1. fluorinated (-111) surface of monoclinic ZrO2 with 18.0 F atoms per nm², ligand transfer F* + Zn(C2H5)2 → C2H5* + ZnF(C2H5), which hands C2H5 to a top Zr atom (originally bonded to 5 F and 3 O), 1.33 nm² cell: r2SCAN+rVV10 (remark: the starting site has a lower form; the surface is metastable, as it has a lower form) length of the new C-Zr bond in the product 2.22 Å